DFT results

crystal, symmetry, theory, remark, enthalpy of mixing ΔH_mix from the C2/c end members Ca3Al2As4 and Ca3Ga2As4 [meV/atom]
calcium aluminum gallium arsenide Ca3AlGaAs4, C2, HSE06, doubtful: it includes the strain energy of another functional's geometry, 0.138
calcium aluminum gallium arsenide Ca6AlGa3As8, P1, HSE06, doubtful: it includes the strain energy of another functional's geometry, 0.020